We ran DD-PBE0 on HSE06 geometries on the Sn_Si–Zr_Si pair in quartz (silica) (space group No. 154) (charge +1, spin 1/2, about C1 symmetry, nucleus: Sn with 4 O at 1.90 to 2.01 Å, part of the defect, 2.01 Å from the atom with the most spin) and found that its net spin on the atom (in its Voronoi cell) is -0.009 electrons. We ran harmonic transition-state theory on rev-vdW-DF2 on the reaction Ni(CH2CHCH2)(Cp)* → Ni(CH2CHCH2)* + (Cp)* on Al/Ni-terminated NiAl(110) precovered with 3.0 (Cp) per nm² (1.64 nm² cell) (remark: this method missed its lab check on clean surfaces' barriers; the barrier may be too high, as the path starts above the reactants' lowest state; DFT didn't follow the whole path; may be too fast, as any rise to the separated fragments isn't counted) and found that its log10 of the forward rate constant in s⁻¹ (200 °C) is -10.4, its log10 of the forward rate constant in s⁻¹ (300 °C) is -6.4, its log10 of the forward rate constant in s⁻¹ (400 °C) is -3.6 and its log10 of the reaction probability per collision from the gas (300 °C, if the layer doesn't block it) is -19.3. We ran r2SCAN on r2SCAN+rVV10 geometries on an O atom (in C6H17HfN2O; bonded to H and Hf; accepting 2 H bonds from O) of the adsorbed product of the step O-Hf(NEtMe)3* + H2O → O-Hf(NEtMe)2(OH)* + HNEtMe (earlier: Hf(NEtMe)4 binds at O-H and loses NEtMe as HNEtMe) on amorphous Ta2O5 with 4.7 OH groups/nm² (adsorbed at a surface density of 0.79 × 10¹⁴ per cm²) (remark: one small patch, and a learned potential made the glass; the surface is metastable, as it has a lower form; the product may have lower forms) and found that its Bader charge of O (ground state) is -1.29 e, its Bader charge of O (with the core hole, counting its charge) is -0.84 e and its adsorbate's gain of Bader electrons with the core hole (which overstates the charge transfer) is 0.15. When the intermediate in the aqueous cleavage of the Si-O bond of Si(OH)2F-OSi(OH)3 (a cluster model of SiO2) by F⁻ (6 further explicit waters, etchant at 1 mol/L, associative path; at this point: adduct) is calculated with B3LYP-D4/C-PCM, the Si-O distance (bond to the leaving group) is 1.655 Å. We ran r2SCAN+rVV10 on initially bare Si(111), with adatoms and rest atoms (2×2), after adsorbing 10.4 Br per nm² (1.53 nm² cell) (remark: a rebuilt layer, which a real surface needn't reach; from a provisional projection) and found that its mean ICOHP of the intact back bonds to Si before the modification (lifted surface Si bonded to 1 Br of the added atoms) is -4.29 eV and its mean ICOHP of the intact back bonds to Si after the modification (lifted surface Si bonded to 1 Br of the added atoms) is -4.82 eV. When gas-phase ligand exchange between SiH2I2 and Al(CH3)2Cl to form SiHClI2 and AlH(CH3)2 is calculated with transition-state theory with Eckart tunneling on PBE0-D3(BJ)//ωB97X-D3(BJ) (remark: not checked against measurements), the log10 of the rate constant in cm³ molecule⁻¹ s⁻¹ (100 °C, high-pressure limit) is -24.6, the log10 of the rate constant in cm³ molecule⁻¹ s⁻¹ (200 °C, high-pressure limit) is -22.6, the log10 of the rate constant in cm³ molecule⁻¹ s⁻¹ (300 °C, high-pressure limit) is -21.3 and the log10 of the rate constant in cm³ molecule⁻¹ s⁻¹ (400 °C, high-pressure limit) is -20.3. We ran HSE06 on r2SCAN+rVV10 geometries on polar Pca2₁ HfO2 with cation-site fractions of 6.25% Sc and 6.25% V (stress-free, single Hf28Sc2V2O64 special quasirandom structure, collective polarization reversal through the nonpolar tetragonal intermediate) (remark: the tetragonal structure is distorted) and found that its computed band gap (at the transition state) is 3.55 eV. We ran HSE on the Cd_Si defect in 4H-silicon carbide (space group No. 186) (4H polytype, charge 0, spin 1, on the hexagonal site of Si, about Cs symmetry, nucleus: Si with 4 C at 1.84 to 1.89 Å, 1.84 Å from the atom with the most spin, mean of 2 alike) (remark: the isotropic part lacks core polarization) and found that its isotropic ²⁹Si hyperfine coupling a is 10.4 MHz and its axial ²⁹Si hyperfine coupling b (A∥ = a + 2b) is -0.20 MHz.